We ran DD-PBE0 on HSE06 geometries on Zn on In's site in InGaZnO4 (P2/m) (Ga and Zn ordered in rows, charge 0, spin 1/2, on the In site with 6 O at a mean 2.19 Å, about C2h symmetry, nucleus: In with 6 O at 2.16 to 2.23 Å, 2.18 Å from the atom with the most spin, mean of 4 alike) and found that its ¹¹⁵In nuclear quadrupole coupling constant is 139 MHz and its net unpaired spin inside the atomic Voronoi polyhedron is -0.001 electrons.
We ran PBEsol on HSE06 geometries on a pair made of N substituting for O and Si substituting for In in c-diindium trioxide (charge +3, spin 1/2, on the In site with 6 O at a mean 2.19 Å, about C1 symmetry, nucleus: In with 6 O at 2.12 to 2.31 Å, 3.21 Å from the atom with the most spin) and found that its ¹¹⁵In nuclear quadrupole coupling constant is 169 MHz and its net unpaired spin inside the atomic Voronoi polyhedron is 0.011 electrons.